DFT results

According to PBE+D3(BJ), a sheet of Ga8Se7S [Cm] (2 layers) (remark: doubtful) has a conduction band minimum below the vacuum level of 3.9 eV. According to HSE06@PBE, a neutral selenium antisite on the tellurium site (next to 1 Bi and 2 In) in a sheet of Bi2InSbSe3Te3 (20-atom supercell) (remark: doubtful) has a conduction band minimum below the vacuum level of 4.6 eV. According to PBE+D3(BJ), a sheet of In2TeSe [Cm] (2 layers) (remark: doubtful) has a conduction band minimum below the vacuum level of 4.3 eV. At the DFT (PBE) level, a Pb2SSe(11-20) slab [R-3m] (d_slab = 8.6 Å) shows a conduction band minimum below the vacuum level of 3.4 eV. At the WC level, a Cu2InO4Sc(11-20) slab [P-3m1] (d_slab = 6.4 Å) shows a conduction band minimum below the vacuum level of 3.7 eV. At the PBE+D3(BJ) level, a free-standing 2D crystal of β-O5V2 (layer count 1) shows a conduction band minimum below the vacuum level of 7.2 eV. As measured, O5V2 (Pmmn) has an electron affinity of 6.46 eV. At the DFT (PBE) level, a free-standing 2D crystal of GeTe shows a conduction band minimum below the vacuum level of 3.4 eV. At the DFT (LDA) level, a free-standing 2D crystal of SSeW [R3m] (layer count 1) (remark: doubtful) shows a conduction band minimum below the vacuum level of 3.7 eV.